{"formula": "CaAu3Al2", "sg": "No. 191", "xc": "HSE06 hybrid DFT", "remark": "doubtful", "DOS within ~0.4 eV of EF [states/eV per atom]": 0.342}